{"formula": "SrB2Se4", "sg": "Cccm, orthorhombic", "xc": "PET-OMAD-S+D3(BJ) (machine-learned potential)", "lowest q = 0 optical phonon frequency ν_opt (minus sign if imaginary) [cm^-1]": 41.36, "average lattice thermal conductivity at 300 K [W/mK]": 4.138, "average κ_L at 300 K (isotopically pure) [W/mK]": 4.356}
{"formula": "Tl2ZrF6", "sg": "P-3m1, trigonal", "xc": "DFT-r2SCAN", "lowest q = 0 optical phonon frequency ν_opt (minus sign if imaginary) [cm^-1]": 33.26, "average electronic part of the relative permittivity": 2.912, "static refractive index n(0) averaged over directions": 1.706, "n_e − n_o": -0.036}
{"formula": "hexagonal YSi2", "case": "+3.6% strain applied along the [1-100] axis", "xc": "HISS", "lowest q = 0 optical phonon frequency ν_opt (minus sign if imaginary) [cm^-1]": 105.9}
{"formula": "ZnAl2SnO6", "sg": "P-3m1, trigonal", "xc": "rVV10", "lowest q = 0 optical phonon frequency ν_opt (minus sign if imaginary) [cm^-1]": 55.44}